DFT results

Crystal	Symmetry	System	Theory	Remark	Result
MnS2	R-3m	-	rVV10	-	magnetic moment 1.0 μB/atom
hexagonal Fe2Co3	P-6m2, #187	Ir incorporated on the Co sublattice (IrCo) (site 4 of 4), with 16.7% iridium	rMS-RPBEl	-	density of states within about 0.4 eV of the Fermi level 1.059 states/eV per atom; spin polarisation near the Fermi level -54.72 %; net spin moment of the cell 19.39 μB; largest spin moment on one atom 2.696 μB
(110)-oriented tetragonal Nb2MoZn surface	P4/mmm, #123	d_slab = 9.2 Å	TASK	-	density of states within about 0.2 eV of the Fermi level 0.676 states/eV per atom
CaZn2Sb2	P-3m1	(10-11) surface, 10.2 Å film	PET-MAD-S 1.6 (machine-learned potential)	-	surface energy 0.4 J/m2
(11-20)-oriented rhombohedral LaPtPdIn surface	R3m, #160	d_slab = 4.6 Å	PBEsol	doubtful	density of states within about 0.2 eV of the Fermi level 0.451 states/eV per atom
monoclinic Cd2Zn3Te2Se3	Cm, #8	-	PBEsol	-	volume 27 Å³/atom
1T-ZrTe2	P-3m1, #164	-	GAM	-	density of states within about 0.4 eV of the Fermi level 0.347 states/eV per atom
tetragonal MoPt9In2	P4/mmm, #123	neutral Pt-site vacancy (VPt) (site 2 of 4), supercell of 24 atoms	r²SCAN	-	mean outward shift of the defect site's first shell of neighbours -0.042 Å; largest shift of a host atom 0.166 Å
In5Al2PAs6	Imm2	Sn substituting for In (site 2 of 5), 1 in 10	LDA	doubtful: it includes the strain energy of another functional's geometry	substitution energy 1.0 eV
tetragonal Ta2Co	I4/mcm, #140	Hf incorporated on the Ta sublattice (HfTa), on 1 of 16 sublattice sites	r²SCAN	-	density of states within about 0.4 eV of the Fermi level 0.887 states/eV per atom
alpha-SnO	-	Co incorporated on the Sn sublattice (CoSn), on 1 of 16 sublattice sites	r²SCAN+rVV10	-	density of states within about 0.4 eV of the Fermi level 0.035 states/eV per atom; spin polarisation near the Fermi level -25.51 %; net spin moment of the cell 3 μB; largest spin moment on one atom 2.529 μB
(010)-oriented orthorhombic Cu2O3 surface	Fdd2, #43	d_slab = 11.9 Å	HLE16	-	electron affinity 8.5 eV
(10-11)-oriented trigonal Sc2Hf3N4 surface	P-3m1, #164	d_slab = 8.1 Å	HSE06	doubtful: it includes the strain energy of another functional's geometry	surface energy 2.3 J/m2
(100)-oriented tetragonal Pb5Se2Te3 surface	I4/mmm, #139	d_slab = 8.9 Å	HSE12	-	electron affinity 3.6 eV
tetragonal Ti3Ru2Fe	P4/mmm, #123	Mn incorporated on the Ru sublattice (MnRu), with 12.5% manganese	r²SCAN+rVV10	doubtful: the average over energy may be far from the value at the Fermi level itself, and can even change the other way	density of states within about 0.4 eV of the Fermi level 0.279 states/eV per atom
hexagonal Ti2Al	P-62m, #189	-	r²SCAN+D3(BJ)-ATM	-	density of states within about 0.2 eV of the Fermi level 0.586 states/eV per atom
orthorhombic MnWFeB2	Cmmm, #65	-	SevenNet-l3i5 (machine-learned potential)	-	bulk modulus 282 GPa
IrBiSe	P213	(001) surface, 12.6 Å film	HSE12s+SOC	-	ionization potential 4.8 eV
monoclinic Sn2InSbTe5	P21, #4	2D slab, 2 layers thick	optPBE-vdW	-	electron affinity 3.8 eV
monoclinic InGa5Te4S2	Cm, #8	I incorporated on the Te sublattice (ITe) (site 3 of 4), with 8.33% iodine	HSE06+D3(BJ)	-	theoretical widest gap near the Fermi level 0.956 eV; theoretical gap between filled and empty levels 0.000 eV
(11-20)-oriented rhombohedral BaPbF6 surface	R-3, #148	d_slab = 3.7 Å	PET-MAD-S 1.6 (machine-learned potential)	-	surface energy 0.3 J/m2
keatite (SiO2)	-	B incorporated on the Si sublattice (BSi) (site 1 of 2), on 1 of 12 sublattice sites	r²SCAN	-	substitution energy 4.5 eV
orthorhombic K4Li2AsSb	Amm2, #38	-	PET-OMat-S (machine-learned potential)	-	elastic Debye temperature 206.0 K
rhombohedral MgLa2NbO6	R-3, #148	-	PBEsol+DMFT	-	largest lasting moment of a d shell in the paramagnet 0.776 μB; largest instantaneous moment of a d shell 1.467 μB
monoclinic IrSnS4	C2/m, #12	2D slab, 4 layers thick	r²SCAN+D3(BJ)	-	work function 6.4 eV
Ba2GaAl4Si3	P-4m2	neutral Ba vacancy, 30-atom cell	vdW-DF3-opt2	-	density of states within about 0.4 eV of the Fermi level 0.303 states/eV per atom
(101)-oriented tetragonal Co5BSi2 surface	I4/mcm, #140	d_slab = 3.8 Å	PBEsol	-	theoretical band gap 0.0 eV
Ti3AlC2 MAX phase	-	Ge incorporated on the C sublattice (GeC), on 1 of 16 sublattice sites	r²SCAN	-	density of states within about 0.4 eV of the Fermi level 0.312 states/eV per atom
ZrCu2Si2	I4/mmm	(100) surface, 11.2 Å film	SevenNet-0 (machine-learned potential)	-	surface energy 1.5 J/m2
hexagonal AlB2	P6/mmm, #191	Cu incorporated on the Al sublattice (CuAl), on 1 of 18 sublattice sites	PBEsol	doubtful	substitution energy 0.7 eV
(311)-oriented α-Sn surface	-	H-passivated thin film, t = 7.9 Å	SCAN+rVV10	-	surface energy relative to the bulk and H2 molecules 0.731 J/m²
ZrS2Br2	P-1	sheet, 2 layers	r²SCAN+D3(BJ)-ATM	-	hole mass (harmonic mean over directions) 3.126 m_e